formula & space group & system & measured & functional & remark & result \\
\hline
hexagonal close-packed zirconium(0001) surface & - & 10.3 Å film & Zr (α (hcp), P63/mmc): mean surface energy = 1.9 J/m² & r²SCAN & doubtful: it includes the strain energy of another functional's geometry & γ_surf 1.8 J/m² \\
trigonal Ga2InPAs2(11-20) surface & P3m1 & 8.1 Å film & - & r²SCAN & - & calculated Eg 1.4 eV \\
zinc blende indium monophosphide & F-43m & neutral phosphorus on the indium site, 32-atom cell, In-rich & - & GGA-PBE & - & formation energy E_f 2.7 eV \\
PdPtGe2 & Pmn21 & - & - & GGA-PBEsol & - & electronic density of states near the Fermi level (within about 0.4 eV) 0.275 states/eV per atom; excess enthalpy over a mechanical mixture of Pnma PtGe and Pnma PdGe -11.11 meV per atom \\
zinc blende ZnS & - & phosphorus at the sulfur position, 6.25% P & undoped ZnS (zincblende, F-43m): band gap = 3.8 eV (direct) & GGA-PBEsol & - & calculated widest DOS gap near the Fermi level EF 1.928 eV; calculated electronic gap between occupied and empty levels 0.000 eV \\
orthorhombic ordered TlCl0.5I0.5 & Amm2 & isolated sheet, 1 layer & - & GGA-PBEsol & doubtful: it includes the strain energy of another functional's geometry & formation energy from the elements -0.8 eV atom⁻¹ \\
triclinic SiGe2N4 & P1 & indium at the germanium position (site 6 of 8), 1 in 8 & - & LDA & doubtful: it includes the strain energy of another functional's geometry & ΔE_sub 3.4 eV \\
trigonal Si2CGe(11-20) surface & P3m1 & 3.4 Å film & - & GGA-PBEsol & - & work function Φ 4.5 eV \\
tetragonal TaK3O8 & I-42m & rubidium at the potassium position (8-fold site), 1 in 6 & - & LDA & doubtful: it includes the strain energy of another functional's geometry & ΔE_sub 0.1 eV \\
rock salt lanthanum monoarsenide(110) surface & Fm-3m & 10.9 Å film & - & PW91+SOC & - & work function Φ 3.4 eV \\
Hf3Zr3C2N4 & Amm2 & - & - & GGA-PBE & - & excess enthalpy over a mechanical mixture of I4/mmm Zr3CN2 and I4/mmm Hf3CN2 1.189 meV per atom \\
monoclinic Al3Ga2InP6 & Cm & - & - & GGA-PBE & - & ε∞ (isotropic average) 9.383; mean long-wavelength refractive index 3.063 \\
orthorhombic Bi2Ca(001) surface & Cmcm & 11.3 Å film & - & AM05 & - & electronic density of states near the Fermi level (within about 0.2 eV) 0.639 states/eV per atom \\
rhombohedral ordered PbS0.2Se0.4Te0.4(010) surface & R3m & 6.6 Å film & - & GGA-PBE & - & VBM depth below vacuum 4.5 eV \\
ScAlO3 & R3c & Co substituting for Al, 25% Co & - & HSEsol & - & calculated electronic gap between occupied and empty levels 4.386 eV \\
niobium hemicarbide (Nb2C) & - & slab cut parallel to the (10-10) plane, about 8 Å thick, with Ta for the outermost Nb & - & LDA & - & work function Φ 3.5 eV \\